Calculated properties

spinel CdAl2Se4 by DFT-PBE → ρ_calc 4.857 g/cm^3, average nearest-neighbour interatomic distance 2.604 Å, lattice parameter a 10.97 Å, ⟨d⟩ from the Al site to its 6 NNs 2.598 Å; vs measured: density = 5.13 g/cm³ (spinel, calculated from X-ray cell; phase made at 4.5 GPa and 400 C), a = 10.77 Å (spinel, phase made at 4.5 GPa and 400 C)
Mn2PbP2 in #194 by DFT (LDA) (remark: doubtful: it includes the strain energy of another functional's geometry) → formation enthalpy 0.07 eV/atom
MnCrC2 in #38 by PW91 (remark: doubtful: it includes the strain energy of another functional's geometry) → formation enthalpy 0.38 eV/atom
CdInAlO4 in #74, +3% biaxial strain parallel to (001) by DFT-PBE → electron effective mass 0.21 m₀
BiVS4 in #187 by PBE+D3(BJ) → net spin moment 0.13 μB/atom
ordered In0.5Ga0.5Se0.75Te0.25 in #156, -1.6% biaxial strain parallel to (0001) by PBE+D3(BJ) → E(ε) − E(0) 4.209 meV/atom, half-trace of the in-plane stress tensor (compression negative) -1.444 GPa
B2 PdLi by DFT (r2SCAN) → mean density of states in a window of roughly ±0.2 eV centred on EF 0.298 states/eV per atom, mean Fermi speed 8.294 10⁵ m/s
SnC in #186 by HSE06@PBE → calculated direct gap Eg,dir 1.479 eV
ordered YSc0.5In0.5N2 in #99 by r²SCAN0 → calculated bandgap 2.46 eV
Zn3As2 in #224 by PBE+D3 → mean density of states in a window of roughly ±0.2 eV centred on EF 0.188 states/eV per atom
Si2Ge in P63/mmc, at 15 GPa by DFT-PBEsol → mean density of states in a window of roughly ±0.2 eV centred on EF 0.407 states/eV per atom
Nb8Al2C3N3 in P-3m1 by SCAN → mean density of states in a window of roughly ±0.4 eV centred on EF 0.392 states/eV per atom